Simulation summary

formula, symmetry, method, result
HgZnS2, No. 31, Stillinger-Weber (force field), shear modulus (Hill average) 23.80 GPa; Young's modulus (Hill average) 65.10 GPa; highest zone-centre vibration of the computed cell 537.5 cm⁻¹; energy of mixing from ZnS and HgS in the P42/mnm structure 19.48 meV/atom; Poisson's ratio (Hill average) 0.367; longitudinal speed of sound in a polycrystal 4.517 km/s
Ti6AuAs2, P-62m, PET-OMat-S (machine-learned potential), shear modulus (Hill average) 54.59 GPa; Young's modulus (Hill average) 144.1 GPa; elastic constant C11 213.2 GPa; elastic constant C12 108.3 GPa; elastic constant C13 100.8 GPa; elastic constant C33 164.1 GPa